GGA-PBEsol predicts that Na$_{2}$La$_{2}$SSe$_{3}$ (P3m1) has a calculated band gap of 1.91 eV.

r2SCAN+rVV10 gives Sc2SnO2 (I4/mmm) a calculated band gap of 0.00 eV.